hydroxylated monoclinic ZrO2(-111), with 4.5 bridging OH per nm², Pt atom (bonded to 8 C) of intact adsorbed Pt(MeCp)Me3, coverage 0.75 per nm² by r2SCAN on r2SCAN+rVV10 geometries -> Bader charge of Pt (ground state) 0.49 e, Bader charge of Pt (with the core hole, counting its charge) 0.45 e, adsorbate's gain of Bader electrons with the core hole (which overstates the charge transfer) 0.09
pristine Pt(111), ordered monolayer of the phosphonic acid C8H19O3P (R-PO(OH)2 → RPO3* + H2, R = octyl), molecules packed at 3.75 per nm², 1 to a cell by optB88-vdW on rev-vdW-DF2 geometries (remark: not checked against measurements; noisy by about 0.05 eV) -> work function of the uncoated surface 6.00 eV
free-standing Hf0.5Zr0.5O2 slab (parent phase: tetragonal P42/nmc, orientation: (001), cation layers: 6), cations ordered in alternating Hf and Zr planes, 1 NH3 added to each face of the 26 Å² surface cell, Miller indices for a 3.6 × 3.6 × 5.2 Å cell by r2SCAN+rVV10 (remark: not checked against measurements; the film left that phase as it relaxed, and what it became depends on the search; the bare film is only metastable) -> energy change from the bare film (per NH3 taken up, negative if favorable) -1.599 eV
amorphous Ga-Zn-O with Ga:Zn = 5:1, O atom (bonded to 3 Ga; 3.94 Å from the defect) at an O vacancy with one H 2.9 Å away (charge -1; as H on metal; the missing O was bonded to 3 Ga; the metals nearest to the vacant site are Ga at 1.5 Å, Ga at 1.6 Å, Ga at 2.1 Å, Ga at 3.1 Å and Ga at 3.5 Å) by HSE06 on r2SCAN geometries (remark: such values missed their lab check; a learned potential made the glass; metals trap two of the electrons) -> quadrupole coupling C_Q of ¹⁷O 6.00 MHz
W in Im-3m, No. 229, ordered Si-for-W substitution (1 per 16 W sites), neutral W15Si supercell, space group Pm-3m, uniaxial tension along [100], transverse stresses relaxed by PBEsol (remark: not checked against measurements; earlier instabilities weren't tested) -> ideal tensile strength (first peak of the true stress) 24.6 GPa, engineering tensile strain at the peak stress 12.5 %, change in the ideal tensile strength from the pure host's -17.6 %
bare (100) facet of MgO, reaction MgCl2(CH3CN)* + 2 H* (on O) → Mg vacancy holding 2 H + MgCl2(CH3CN)(g) at a top Mg atom (originally bonded to 5 O), 1.41 nm² slab cell by rev-vdW-DF2//r2SCAN+rVV10 (remark: not checked against measurements; a state may be metastable) -> desorption energy of the etch product 2.32 eV
HfO2/SiO2 bilayer on (001)-oriented Si0.75Ge0.25 epitaxially strained to the Si lattice, added N atom (bonded to 3 Si at 1.81 to 1.84 Å; 2.6 Å into the Si0.75Ge0.25 from the Si0.75Ge0.25/SiO2 interface at the channel's upper face) at N on Si's site with added H (charge 0; 3.2 Å into the Si0.75Ge0.25 from the Si0.75Ge0.25/SiO2 interface at the channel's upper face) in a stack by HSE06 ΔSCF (remark: atoms' shifts narrowly missed their lab check; one small model of the interface; the alloy is an ordered stand-in) -> core-level N 1s binding energy (from the valence band maximum of Si0.75Ge0.25, calibrated to one measured line) 397.48 eV
a-In–Ga–Zn–O with cation ratio In:Ga:Zn = 2:1:1, In atom (with a share of the trapped electrons; neighbours O at 2.19, 2.25, 2.25, 2.31 and 2.32 Å; nearest metal In at 2.85 Å; 3.73 Å from the defect) at an O vacancy holding one H (charge -1; as H on metal; the missing O was bonded to 1 In and 2 Ga; nearest metals Ga at 1.9 Å, Ga at 2.0 Å, In at 2.3 Å, In at 3.0 Å and Zn at 3.5 Å) by r2SCAN ΔSCF (remark: not checked against measurements; a learned potential made the glass; it may ionize in a larger cell; metals trap two of the electrons, and in HSE06 such forms are almost never as stable as charge +1; without the cell's charged background, about 0.2 eV higher per unit of positive charge) -> core-level In 3d binding-energy shift (relative to its element's mean in the defect-free film) -0.44 eV
a-In–Ga–Zn–O with cation ratio In:Ga:Zn = 1:1:2, O atom (bonded to 1 Ga and 2 Zn; 2.97 Å from the defect) at an O vacancy (charge +2; the missing O was bonded to 1 Ga and 2 Zn; nearest metals Zn at 2.4 Å, Zn at 2.5 Å, Ga at 3.0 Å, Zn at 3.1 Å and Ga at 3.3 Å) by r²SCAN (remark: not checked against measurements; a learned potential made the glass; without the cell's charged background, about 0.2 eV higher per unit of positive charge; with the core hole its sign may differ) -> initial-state O 1s binding-energy shift (relative to its element's mean in the defect-free film) 0.23 eV, initial-state O 1s binding-energy shift (relative to the same atom without the defect) 0.44 eV
the reaction HCOOH* → CHOH* + O* on Ru(0001) precovered with 2.9 tmm per nm², 1.02 nm² cell, tmm: trimethylenemethane by harmonic transition-state theory on RPBE//rev-vdW-DF2 (remark: the barrier may be too high, as the path starts above the reactants' lowest state; the reactant is unbound in this method, so this means little) -> log10 of the forward rate constant in s⁻¹ (200 °C) 2.4, log10 of the forward rate constant in s⁻¹ (300 °C) 4.3, log10 of the forward rate constant in s⁻¹ (400 °C) 5.6
reactant complex of the gas-phase oxidative addition MoHCp(CO)2 + CH3CH2I → MoH(C2H5)CpI(CO)2, in the singlet electronic state by PW6B95-D3(BJ)//ωB97X-D3(BJ) (remark: not checked against measurements) -> enthalpy at 298 K relative to the separated reactants -105.1 kJ/mol
single indium adatom at a close-packed step of Cu(100) by transition-state theory on RPBE with r2SCAN+rVV10's prefactor (remark: the same calculation in r2SCAN+rVV10 missed its lab check on barriers) -> rate per path of hopping along the step's foot (25 °C) 1.7e+10 s⁻¹, rate per path of hopping along the step's foot (100 °C) 4.4e+10 s⁻¹
organosilicate glass (SiCOH) with CH3/Si = 1 (Si22C22O33H66 model), reaction Si-CH3 + HBr → Si-Br + CH4 of one molecule with one Si-CH3 bond, attack on Si bonded to 2 O and 2 C, cleaving one 1.85 Å bond to C that carries 3 H and 1 Si, at 111°, 111° and 113° to that bond, site chosen for low TS energy by transition-state theory on r2SCAN+rVV10 (remark: not checked against measurements; the glass is a bond-switching model; no tunnelling or back reaction) -> log10 of the prefactor in s⁻¹ (including the zero-point term, 900 °C) 11.9
SiH3I on Si-terminated Mo5Si3(110) by detailed balance with unit sticking on rev-vdW-DF2 (remark: this method missed its lab check on binding energies; some starts fell apart, so it may be short-lived) -> log10 of the desorption rate constant in s⁻¹ (200 °C) 2.0, log10 of the desorption rate constant in s⁻¹ (300 °C) 4.5, log10 of the desorption rate constant in s⁻¹ (400 °C) 6.3
SiC in F-43m, No. 216, substitutional Si on the C site at the C core of a Lomer dislocation, Burgers vector 1/2⟨110⟩, line along ⟨110⟩, glide plane (001), core structure: 5/7 ring, one defect per 12.3 Å of line by r²SCAN (remark: the crystal between the cell's cores is strongly sheared) -> distance from Si to its nearest atom (at the core, charge 0) 2.19 Å, Löwdin charge of Si (at the core, charge 0) -0.13 e, distance of its best site from the core's centre (charge 0) 4.3 Å, excess Voronoi volume of its best site in the clean core (charge 0) 10.1 %
elementary step Ni(CH2CHCH2)2* → Ni(CH2CHCH2)(CH2CHCH)* + H* on the Si-terminated (111) surface of NiSi2 at a preadsorbed Si coverage of 15.6 nm⁻², slab cell with a surface area of 1.15 nm² by harmonic transition-state theory on r2SCAN+rVV10//rev-vdW-DF2 (remark: the same calculation in rev-vdW-DF2 missed its lab check on clean surfaces' barriers; the surface itself rearranges; the layer rearranges into a higher form than its reference, and a lower one may exist; may be too fast, as any rise to the separated fragments isn't counted) -> log10 of the forward rate constant in s⁻¹ (200 °C) 0.0, log10 of the forward rate constant in s⁻¹ (300 °C) 2.3, log10 of the forward rate constant in s⁻¹ (400 °C) 4.0, log10 of the reaction probability per collision from the gas (300 °C) 0.0
dissociation of adsorbed Al(N(CH3)2)2(Cp) into Al(N(CH3)2)2 and Cp, both adsorbed, on Al-terminated Ni2Al3(10-11) by rev-vdW-DF2 (remark: this method missed its lab check; an adsorbate's ring lies on the surface, and has nearly left its metal) -> activation barrier from the adsorbed reactant 0.57 eV
bixbyite In2O3 in Ia-3, Zn on In's site next to Zr on In's site, charge 0, on the In site with 6 O at 2.18 Å and the In site with 6 O at 2.13 to 2.23 Å, atom: Zn with 6 O at 2.10 to 2.33 Å, part of the defect by r²SCAN -> Bader charge of Zn (ground state) 1.37 e
substitutional C at one Te site next to a vacant Te site in the same Te plane of freestanding single-layer 2H-MoTe2 by HSE06 -> most stable charge with Fermi level in mid gap 0.00 e, highest stable charge 0.00 e, lowest stable charge -1 e
the gas-phase abstraction Rh(Me-amd)(CO)2 + O → Rh(CH3NC(CH3)NCH2)(CO)2 + OH, Me-amd: N,N'-dimethylacetamidinate by r2SCAN-D4//ωB97X-D3(BJ) (remark: the same calculation in ωB97M-V missed its lab check on transition metals' reaction enthalpies) -> reaction enthalpy at 298 K -95.9 kJ/mol
shorted Hf0.5Zr0.5O2 FeCAP (Pca21 phase, (001) orientation) with RuAl(110) on both sides, 8 cation planes thick, ordered alloy, CsCl-type RuAl strained to fit the film, abrupt single-domain model, polarization counted from cubic fluorite, with 1/2 O added and 1/2 H added for each outermost cation at its top interface, polarized away from the top interface, planes counted from the interface that the polarization points away from by r2SCAN+rVV10 (remark: not checked against measurements) -> density of states at the Fermi level in cation plane 7 0.0052 per eV per cation, density of states at the Fermi level in cation plane 8 0.094 per eV per cation
Ir in Fm-3m, cleavage through a sheet of Li on Ir sites in the (111) plane, 3.91 Li per nm² or 1 per 4 primitive cells of the plane, neutral cell, cut between atomic planes 2.22 Å apart by r2SCAN+rVV10 on r2SCAN geometries (remark: the same calculation in r2SCAN missed its lab check) -> change in the relaxed work of separation per Li atom (its segregation energy from the crystal to the new surface, negative if it embrittles) -0.13 eV, relative change in the relaxed work of separation (from the pure crystal's) -1.4 %
short-circuited capacitor of tetragonal P4mm PbZr0.5Ti0.5O3(001) with Ni-terminated NiAl(001) electrodes, 16 cation planes thick, ending in (Zr,Ti)O2 below and PbO above, ordered alloy, CsCl-type NiAl strained to fit the film, abrupt single-domain model, polarized away from the top interface by r2SCAN+rVV10 (remark: not checked against measurements; carriers spilled into the film in r2SCAN+rVV10, so barriers and fields reflect a pinned band edge, not the interface) -> out-of-plane zero-field polarization of the structure in the film's middle 68.8 μC/cm², electric displacement field in the film's middle 65.6 μC/cm²
a-In–Ga–Zn–O with cation ratio In:Ga:Zn = 3:1:1, O atom (neighbours Zn at 2.07 Å (which has 4 O), In at 2.10 Å (5 O), In at 2.27 Å (4 O), In at 2.29 Å (6 O); 1.7 Å from the defect) at an O vacancy (charge +2; the missing O was bonded to 2 In and 2 Zn; nearest metals In at 2.0 Å, In at 2.2 Å, Zn at 2.6 Å, Zn at 2.9 Å and Zn at 3.1 Å) by r2SCAN with half a core hole (remark: such values missed their lab check; a learned potential made the glass; includes a lasting rearrangement of the glass) -> shift of the onset of the O K-edge absorption (relative to the same atom without the defect) -0.62 eV, shift of the centroid of the O K-edge absorption (relative to the same atom without the defect) -0.32 eV